{"formula": "isolated Mg adatom on F-passivated Si(111) with one F per top-layer Si atom", "xc": "r2SCAN+rVV10", "remark": "an idealized termination", "shortest interatomic distance to F at the top of the lowest hopping barrier [Å]": 2.00, "height above the topmost atom of the clean surface at the saddle point of the lowest-barrier hop [Å]": 1.14, "magnitude of the Hirshfeld atomic spin population N↑ − N↓ of the adatom at the easiest hop's saddle point [μB]": 0.81}